Q: What does a mean-field microkinetic model on RPBE//rev-vdW-DF2 (worse than guessing on published processes) give for thermal ALD of Mo on Mo(110) from MoCl4, then N2H4 (doses: 10 Pa for 2 s then 100 Pa for 10 s, with 5 s purges) (remark: this model missed its lab check; saturation is unsure, as dense layers rebuild the surface; etching; that may be false, as this functional puts deposition too far uphill; etching may be this functional's error)?
A: The net growth per cycle (GPC) of Mo at 400 °C is -1.9 atoms/nm².